DFT results

Ca2Cd6SiGe [P4mm] by DFT-PBE (remark: doubtful) => density of states within about 0.2 eV of the Fermi level 0.354 states/eV per atom
NiCu2Zn [P4/mmm] by AM05 => density of states within about 0.2 eV of the Fermi level 0.280 states/eV per atom, mean Fermi velocity 6.353 10⁵ m/s
CrCoNi2B4 [Pm] by DFT-r2SCAN => density of states within about 0.2 eV of the Fermi level 0.477 states/eV per atom
NaAgB2 [P-6m2], at 6 GPa by PBE+D3(BJ) => density of states within about 0.2 eV of the Fermi level 0.136 states/eV per atom